Relaxed structures from a DFT study of these cases:
- HfCl4 adsorbed on a full inhibitor layer of phenylphosphonic acid (bound by PhPO3H2 → PC6H6O3* + ½ H2; 2.0 per nm²) on bare W(110)
- the reaction HfCl4 → HfCl3* + Cl* at a full inhibitor layer of phenylphosphonic acid (bound by PhPO3H2 → PC6H6O3* + ½ H2; 2.0 per nm²) on bare W(110)
- the reaction [C6H5O3P]H* + HfCl4 → [C6H5O3P]HfCl3* + HCl at a full inhibitor layer of phenylphosphonic acid (bound by PhPO3H2 → PC6H6O3* + ½ H2; 2.0 per nm²) on bare W(110)
- HfCl4 adsorbed on a full inhibitor layer of phenylphosphonic acid (bound by PhPO3H2 → PC6H6O3* + ½ H2; 2.0 per nm²), less one molecule per cell, on bare W(110)
- the reaction HfCl4 → HfCl3* + Cl* at a full inhibitor layer of phenylphosphonic acid (bound by PhPO3H2 → PC6H6O3* + ½ H2; 2.0 per nm²), less one molecule per cell, on bare W(110)

They can include metastable forms and reference structures, such as a clean host or a free molecule. Learned potentials proposed many of the starting structures, and made any amorphous part.

A slab (C12Cl4H12HfO6P2W84), relaxed in r2SCAN+rVV10 with the first 42 atoms held:
121
Lattice="12.9382 0 0 -5.9863 11.47 0 0 0 25" pbc="T T F"
W 3.862 0.273 6
W 11.586 0.819 6
W 6.373 1.365 6
W 1.159 1.912 6
W 8.883 2.458 6
W 3.669 3.004 6
W -1.545 3.55 6
W 6.179 4.096 6
W 0.965 4.643 6
W 8.69 5.189 6
W 3.476 5.735 6
W -1.738 6.281 6
W 5.986 6.827 6
W 0.772 7.374 6
W 8.497 7.92 6
W 3.283 8.466 6
W -1.931 9.012 6
W 5.793 9.558 6
W 0.579 10.104 6
W -4.635 10.651 6
W 3.09 11.197 6
W 0 0 8.235
W 7.724 0.546 8.235
W 2.51 1.092 8.235
W 10.235 1.639 8.235
W 5.021 2.185 8.235
W -0.193 2.731 8.235
W 7.531 3.277 8.235
W 2.317 3.823 8.235
W 10.042 4.37 8.235
W 4.828 4.916 8.235
W -0.386 5.462 8.235
W 7.338 6.008 8.235
W 2.124 6.554 8.235
W -3.09 7.101 8.235
W 4.635 7.647 8.235
W -0.579 8.193 8.235
W 7.145 8.739 8.235
W 1.931 9.285 8.235
W -3.283 9.832 8.235
W 4.441 10.378 8.235
W -0.772 10.924 8.235
W 6.182 4.091 10.438
W 3.475 5.727 10.444
W 3.858 0.255 10.456
W 11.593 0.842 10.461
W 6.364 1.364 10.475
W 1.161 1.927 10.488
W 8.876 2.454 10.451
W 3.681 2.988 10.472
W -1.561 3.543 10.475
W 0.949 4.644 10.468
W 8.687 5.188 10.483
W -1.736 6.284 10.483
W 5.982 6.813 10.471
W 0.779 7.387 10.476
W 8.495 7.926 10.469
W 3.278 8.446 10.469
W -1.924 9.005 10.476
W 5.789 9.557 10.467
W 0.582 10.097 10.507
W -4.643 10.675 10.463
W 3.097 11.186 10.474
W 0.015 0.01 12.582
W 5.014 2.147 12.573
W 10.054 4.385 12.632
W -0.4 5.397 12.597
W 7.331 6.022 12.61
W 4.645 7.671 12.636
W 7.079 8.691 12.634
W -3.317 9.864 12.621
W 4.408 10.358 12.597
W 7.705 0.545 12.697
W 10.235 1.649 12.701
W 7.538 3.292 12.704
W 2.331 3.809 12.677
W 4.845 4.918 12.7
W 2.149 6.546 12.681
W -3.135 7.104 12.732
W -0.571 8.134 12.684
W -0.795 10.878 12.743
W 2.537 1.115 12.757
W -0.181 2.681 12.792
W 1.923 9.282 12.769
C 9.31 3.125 14.62
C 3.907 6.391 14.59
Cl -5.056 10.023 14.569
C 9.258 0.656 14.738
C 1.735 5.22 14.738
O 2.363 1.252 14.825
C 7.126 1.979 14.785
C 2.415 3.922 14.843
C 3.879 3.935 14.778
C 2.466 6.456 14.842
C 7.786 0.672 14.858
C 10.023 1.869 14.862
O 0.107 2.617 14.862
C 7.867 3.209 14.877
H 9.878 4.027 14.922
C 4.638 5.15 14.868
H 4.453 7.312 14.884
O 1.829 9.521 14.863
O -0.511 10.753 14.937
Hf -2.175 9.316 15.048
H 6.094 1.983 15.132
H 4.353 3.015 15.115
H 0.696 5.223 15.076
H 3.754 11.203 15.069
Cl -0.414 7.677 15.212
P 1.565 2.467 15.329
Cl -3.516 7.162 15.288
H 10.959 1.873 15.404
H 5.554 5.181 15.445
H 2.068 7.288 15.405
P 0.991 10.689 15.379
H 7.48 4.033 15.463
O 1.501 2.278 16.905
O 0.906 10.53 16.954
H 1.956 1.471 17.187
Cl -2.6 10.395 17.196
H -0.003 10.569 17.296

A slab (C12Cl4H12HfO6P2W84), relaxed in r2SCAN+rVV10 with the first 42 atoms held:
121
Lattice="12.9382 0 0 -5.9863 11.47 0 0 0 25" pbc="T T F"
W 3.862 0.273 6
W 11.586 0.819 6
W 6.373 1.365 6
W 1.159 1.912 6
W 8.883 2.458 6
W 3.669 3.004 6
W -1.545 3.55 6
W 6.179 4.096 6
W 0.965 4.643 6
W 8.69 5.189 6
W 3.476 5.735 6
W -1.738 6.281 6
W 5.986 6.827 6
W 0.772 7.374 6
W 8.497 7.92 6
W 3.283 8.466 6
W -1.931 9.012 6
W 5.793 9.558 6
W 0.579 10.104 6
W -4.635 10.651 6
W 3.09 11.197 6
W 0 0 8.235
W 7.724 0.546 8.235
W 2.51 1.092 8.235
W 10.235 1.639 8.235
W 5.021 2.185 8.235
W -0.193 2.731 8.235
W 7.531 3.277 8.235
W 2.317 3.823 8.235
W 10.042 4.37 8.235
W 4.828 4.916 8.235
W -0.386 5.462 8.235
W 7.338 6.008 8.235
W 2.124 6.554 8.235
W -3.09 7.101 8.235
W 4.635 7.647 8.235
W -0.579 8.193 8.235
W 7.145 8.739 8.235
W 1.931 9.285 8.235
W -3.283 9.832 8.235
W 4.441 10.378 8.235
W -0.772 10.924 8.235
W 8.877 2.455 10.444
W 8.528 7.909 10.445
W 5.769 9.578 10.426
W 3.851 0.254 10.466
W 11.607 0.831 10.478
W 6.355 1.368 10.475
W 1.154 1.91 10.509
W 3.675 2.989 10.476
W -1.56 3.535 10.466
W 6.182 4.101 10.452
W 0.949 4.643 10.469
W 8.674 5.184 10.484
W 3.476 5.728 10.453
W -1.732 6.273 10.466
W 5.969 6.805 10.468
W 0.774 7.393 10.467
W 3.276 8.442 10.467
W -1.923 9.022 10.492
W 0.59 10.116 10.484
W -4.621 10.665 10.488
W 3.092 11.19 10.466
W 7.09 8.744 12.509
W 5.003 2.158 12.568
W 10.067 4.358 12.607
W -0.393 5.433 12.596
W 4.642 7.663 12.65
W -0.582 8.176 12.583
W 4.417 10.34 12.567
W 7.719 0.541 12.674
W 10.224 1.649 12.698
W 7.541 3.284 12.705
W 2.323 3.819 12.677
W 4.84 4.932 12.719
W 7.343 6.001 12.682
W 2.133 6.556 12.703
W -3.104 7.085 12.671
W -3.279 9.817 12.726
W 6.927 11.433 12.722
W 2.486 1.07 12.763
W -0.199 2.697 12.768
W 1.9 9.263 12.765
W -0.777 10.889 12.755
C 9.317 3.096 14.624
C 3.83 6.417 14.606
C 1.672 5.23 14.735
C 7.808 0.643 14.844
C 9.272 0.63 14.758
O 2.321 1.281 14.82
C 7.139 1.948 14.777
O 0.069 2.657 14.821
C 2.372 3.944 14.849
C 3.836 3.961 14.794
O 1.7 9.452 14.837
O -0.52 10.826 14.824
C 10.03 1.842 14.867
C 7.873 3.176 14.876
H 9.888 3.99 14.927
C 4.579 5.183 14.883
C 2.389 6.469 14.859
H 4.363 7.332 14.922
Cl 8.695 6.526 14.975
H 6.106 1.945 15.12
H 4.312 3.046 15.14
H 0.625 5.224 15.055
Hf 7.557 8.863 15.102
H 3.771 11.18 15.088
P 1.523 2.5 15.31
Cl -3.138 9.725 15.306
P 0.929 10.695 15.315
H 10.977 1.85 15.388
H 1.964 7.307 15.395
Cl 6.64 11.155 15.359
H 7.476 3.998 15.459
H 5.477 5.24 15.486
Cl 6.076 7.97 16.749
O 1.462 2.391 16.894
O 0.859 10.626 16.902
H 1.126 1.534 17.19
H 0.131 10.086 17.233

A slab (C12Cl4H12HfO6P2W84), relaxed in r2SCAN+rVV10 with the first 42 atoms held:
121
Lattice="12.9382 0 0 -5.9863 11.47 0 0 0 25" pbc="T T F"
W 3.862 0.273 6
W 11.586 0.819 6
W 6.373 1.365 6
W 1.159 1.912 6
W 8.883 2.458 6
W 3.669 3.004 6
W -1.545 3.55 6
W 6.179 4.096 6
W 0.965 4.643 6
W 8.69 5.189 6
W 3.476 5.735 6
W -1.738 6.281 6
W 5.986 6.827 6
W 0.772 7.374 6
W 8.497 7.92 6
W 3.283 8.466 6
W -1.931 9.012 6
W 5.793 9.558 6
W 0.579 10.104 6
W -4.635 10.651 6
W 3.09 11.197 6
W 0 0 8.235
W 7.724 0.546 8.235
W 2.51 1.092 8.235
W 10.235 1.639 8.235
W 5.021 2.185 8.235
W -0.193 2.731 8.235
W 7.531 3.277 8.235
W 2.317 3.823 8.235
W 10.042 4.37 8.235
W 4.828 4.916 8.235
W -0.386 5.462 8.235
W 7.338 6.008 8.235
W 2.124 6.554 8.235
W -3.09 7.101 8.235
W 4.635 7.647 8.235
W -0.579 8.193 8.235
W 7.145 8.739 8.235
W 1.931 9.285 8.235
W -3.283 9.832 8.235
W 4.441 10.378 8.235
W -0.772 10.924 8.235
W 3.86 0.269 10.431
W 11.598 0.83 10.469
W 6.357 1.364 10.481
W 1.157 1.921 10.493
W 8.873 2.455 10.456
W 3.675 2.989 10.481
W -1.566 3.529 10.464
W 6.19 4.114 10.468
W 0.947 4.643 10.471
W 8.676 5.188 10.496
W 3.478 5.725 10.456
W -1.74 6.265 10.463
W 5.991 6.815 10.496
W 0.777 7.389 10.469
W 8.49 7.909 10.454
W 3.274 8.437 10.464
W -1.908 9.021 10.461
W 5.78 9.549 10.463
W 0.589 10.107 10.493
W -4.637 10.676 10.461
W 3.099 11.181 10.471
W 12.93 0.003 12.604
W 4.994 2.141 12.565
W 10.054 4.354 12.63
W -0.39 5.391 12.569
W -3.039 7.073 12.643
W 4.615 7.651 12.63
W -0.573 8.188 12.604
W 7.097 8.771 12.643
W -3.281 9.834 12.554
W 4.38 10.342 12.569
W 7.694 0.525 12.679
W 10.216 1.637 12.707
W 7.533 3.291 12.724
W 2.312 3.787 12.679
W 4.839 4.924 12.724
W 2.131 6.537 12.707
W 2.5 1.047 12.778
W -0.208 2.682 12.776
W 7.373 6.066 12.779
W 1.894 9.25 12.775
W -0.808 10.894 12.777
C 9.298 3.062 14.629
C 3.818 6.383 14.63
C 9.252 0.59 14.735
C 1.649 5.198 14.735
C 7.783 0.598 14.847
O 2.292 1.222 14.821
C 7.125 1.903 14.788
O 0.043 2.581 14.848
C 2.336 3.9 14.847
C 3.797 3.92 14.788
O 1.689 9.426 14.847
O -0.557 10.791 14.821
C 10.013 1.805 14.869
C 7.853 3.133 14.885
H 9.858 3.963 14.944
C 4.551 5.134 14.885
C 2.374 6.435 14.869
H 4.358 7.296 14.944
Cl -1.882 7.252 15.009
Hf -4.033 8.595 15.005
Cl 6.72 9.884 15.006
H 6.088 1.904 15.122
H 4.277 3.001 15.122
H 0.604 5.199 15.058
H 3.749 11.134 15.059
P 1.498 2.44 15.325
P 0.89 10.65 15.325
H 10.954 1.807 15.403
Cl 7.613 6.465 15.367
H 1.94 7.27 15.403
H 7.457 3.942 15.482
H 5.451 5.157 15.482
Cl -3.189 9.989 16.765
O 1.444 2.258 16.902
O 0.754 10.519 16.902
H 1.736 1.373 17.165
H -0.165 10.368 17.165

A slab (C12H12O6P2W84), relaxed in r2SCAN+rVV10 with the first 42 atoms held:
116
Lattice="12.9382 0 0 -5.9863 11.47 0 0 0 25" pbc="T T F"
W 3.862 0.273 6
W 11.586 0.819 6
W 6.373 1.365 6
W 1.159 1.912 6
W 8.883 2.458 6
W 3.669 3.004 6
W -1.545 3.55 6
W 6.179 4.096 6
W 0.965 4.643 6
W 8.69 5.189 6
W 3.476 5.735 6
W -1.738 6.281 6
W 5.986 6.827 6
W 0.772 7.374 6
W 8.497 7.92 6
W 3.283 8.466 6
W -1.931 9.012 6
W 5.793 9.558 6
W 0.579 10.104 6
W -4.635 10.651 6
W 3.09 11.197 6
W 0 0 8.235
W 7.724 0.546 8.235
W 2.51 1.092 8.235
W 10.235 1.639 8.235
W 5.021 2.185 8.235
W -0.193 2.731 8.235
W 7.531 3.277 8.235
W 2.317 3.823 8.235
W 10.042 4.37 8.235
W 4.828 4.916 8.235
W -0.386 5.462 8.235
W 7.338 6.008 8.235
W 2.124 6.554 8.235
W -3.09 7.101 8.235
W 4.635 7.647 8.235
W -0.579 8.193 8.235
W 7.145 8.739 8.235
W 1.931 9.285 8.235
W -3.283 9.832 8.235
W 4.441 10.378 8.235
W -0.772 10.924 8.235
W 6.176 4.091 10.439
W 3.857 0.265 10.451
W 11.601 0.831 10.466
W 6.356 1.361 10.475
W 1.162 1.928 10.491
W 8.877 2.452 10.452
W 3.673 2.987 10.475
W -1.563 3.54 10.476
W 0.949 4.643 10.469
W 8.678 5.181 10.484
W 3.473 5.727 10.451
W -1.739 6.274 10.464
W 5.985 6.813 10.484
W 0.776 7.392 10.466
W 8.495 7.918 10.462
W 3.282 8.445 10.476
W -1.925 9.027 10.483
W 5.787 9.554 10.464
W 0.592 10.115 10.491
W -4.625 10.663 10.484
W 3.098 11.183 10.469
W 4.997 2.144 12.568
W 10.047 4.397 12.644
W -0.403 5.437 12.599
W 7.349 6.025 12.626
W -3.105 7.104 12.639
W 4.657 7.664 12.644
W -0.59 8.175 12.582
W 7.155 8.727 12.639
W -3.297 9.809 12.618
W 4.427 10.349 12.599
W 6.941 11.452 12.582
W 7.708 0.533 12.678
W 10.231 1.647 12.707
W 7.526 3.284 12.699
W 2.313 3.802 12.678
W 4.836 4.915 12.7
W 2.133 6.555 12.705
W 2.492 1.054 12.771
W -0.203 2.692 12.773
W 1.902 9.258 12.771
W -0.795 10.89 12.771
C 9.312 3.094 14.62
C 3.847 6.403 14.624
C 9.256 0.625 14.737
C 1.678 5.217 14.736
C 7.788 0.643 14.845
C 7.129 1.952 14.786
O 0.062 2.605 14.847
C 2.369 3.923 14.843
C 3.834 3.94 14.778
O 1.693 9.45 14.848
O 2.292 1.23 14.854
C 10.021 1.838 14.866
C 7.868 3.177 14.873
H 9.878 3.996 14.923
C 4.585 5.16 14.873
C 2.404 6.454 14.865
H 4.387 7.32 14.928
O -0.548 10.797 14.854
H 6.097 1.955 15.13
H 4.311 3.022 15.118
H 0.634 5.219 15.061
H 3.75 11.168 15.062
P 1.52 2.475 15.319
P 0.912 10.69 15.317
H 10.965 1.84 15.393
H 7.475 4.007 15.446
H 5.501 5.189 15.45
H 1.972 7.294 15.391
O 1.477 2.382 16.912
O 0.872 10.63 16.911
H 1.507 1.472 17.227
H 0.216 10.011 17.251

A slab (C12Cl4H12HfO6P2W84), relaxed in r2SCAN+rVV10 with the first 42 atoms held:
121
Lattice="12.9382 0 0 -5.9863 11.47 0 0 0 25" pbc="T T F"
W 3.862 0.273 6
W 11.586 0.819 6
W 6.373 1.365 6
W 1.159 1.912 6
W 8.883 2.458 6
W 3.669 3.004 6
W -1.545 3.55 6
W 6.179 4.096 6
W 0.965 4.643 6
W 8.69 5.189 6
W 3.476 5.735 6
W -1.738 6.281 6
W 5.986 6.827 6
W 0.772 7.374 6
W 8.497 7.92 6
W 3.283 8.466 6
W -1.931 9.012 6
W 5.793 9.558 6
W 0.579 10.104 6
W -4.635 10.651 6
W 3.09 11.197 6
W 0 0 8.235
W 7.724 0.546 8.235
W 2.51 1.092 8.235
W 10.235 1.639 8.235
W 5.021 2.185 8.235
W -0.193 2.731 8.235
W 7.531 3.277 8.235
W 2.317 3.823 8.235
W 10.042 4.37 8.235
W 4.828 4.916 8.235
W -0.386 5.462 8.235
W 7.338 6.008 8.235
W 2.124 6.554 8.235
W -3.09 7.101 8.235
W 4.635 7.647 8.235
W -0.579 8.193 8.235
W 7.145 8.739 8.235
W 1.931 9.285 8.235
W -3.283 9.832 8.235
W 4.441 10.378 8.235
W -0.772 10.924 8.235
W 8.878 2.45 10.448
W 6.188 4.106 10.45
W 3.856 0.255 10.457
W 11.602 0.831 10.47
W 6.365 1.37 10.472
W 1.168 1.931 10.48
W 3.685 2.995 10.475
W -1.556 3.537 10.472
W 0.953 4.648 10.469
W 8.679 5.181 10.48
W 3.476 5.732 10.451
W -1.733 6.279 10.47
W 5.976 6.816 10.48
W 0.774 7.388 10.478
W 8.489 7.915 10.476
W 3.27 8.447 10.475
W -1.922 9.008 10.47
W 5.781 9.548 10.468
W 0.582 10.099 10.501
W -4.639 10.669 10.458
W 3.096 11.183 10.473
W 0 0.012 12.557
W 5.017 2.167 12.568
W 10.073 4.362 12.608
W -0.396 5.398 12.592
W 4.632 7.676 12.643
W 7.088 8.73 12.646
W -3.341 9.857 12.621
W 4.393 10.361 12.606
W 7.706 0.539 12.696
W 2.526 1.102 12.745
W 10.238 1.646 12.703
W 7.551 3.285 12.707
W 2.334 3.81 12.679
W 4.854 4.938 12.713
W 7.352 6 12.687
W 2.136 6.554 12.698
W -3.104 7.103 12.657
W -0.606 8.147 12.686
W -0.792 10.895 12.709
W -0.172 2.683 12.78
W 1.894 9.276 12.771
C 9.347 3.088 14.638
C 3.842 6.415 14.622
C 9.278 0.62 14.715
C 1.689 5.205 14.728
O 2.36 1.235 14.827
C 7.154 1.963 14.777
C 2.388 3.915 14.842
C 3.853 3.951 14.771
Cl 8.623 6.505 14.829
Cl -4.815 9.782 14.792
C 7.808 0.652 14.853
C 10.049 1.828 14.865
O 0.101 2.588 14.856
C 7.903 3.186 14.873
H 9.923 3.975 14.947
C 4.595 5.18 14.874
C 2.397 6.454 14.86
H 4.372 7.339 14.926
O 1.734 9.482 14.882
O -0.517 10.857 14.94
Hf -2.164 9.577 15.047
H 3.769 11.159 15.042
H 6.123 1.975 15.124
H 4.342 3.039 15.109
H 0.645 5.191 15.052
P 1.557 2.449 15.328
Cl -0.789 7.633 15.308
H 10.992 1.818 15.395
H 1.962 7.277 15.41
P 0.984 10.703 15.397
H 7.519 4.012 15.458
H 5.5 5.218 15.469
O 1.49 2.264 16.905
O 0.877 10.563 16.967
H 1.963 1.472 17.196
Cl -2.451 10.463 17.322
H -0.037 10.602 17.308
